Calculated properties

When rutile WO2 in P42/mnm is calculated with r²SCAN, the density of states within about 0.2 eV of the Fermi level is 0.240 states/eV per atom, the shear modulus (Hill average) is 160.6 GPa, the Young's modulus (Hill average) is 412.2 GPa, the elastic constant C11 is 465.2 GPa, the elastic constant C12 is 350.4 GPa and the elastic constant C13 is 172.3 GPa.

When NbW2Al6 in C222 (at 6 GPa) is calculated with TM, the volume is 15.0 Å³ per atom.

We ran PET-OMAD-S (machine-learned potential) on Mo4IrRhAl6 in P-3m1, trigonal and found that its bulk modulus is 198 GPa.

When La3Rh4Sn4 in Immm, orthorhombic is calculated with LAK, the density of states within about 0.4 eV of the Fermi level is 0.576 states/eV per atom.